Calculated properties

compound, space group, case, functional, remark, surface energy [J/m²]
SnPt₅ (100) surface, C2/m, 4.2 Å film, HISS, doubtful: it includes the strain energy of another functional's geometry, 2.0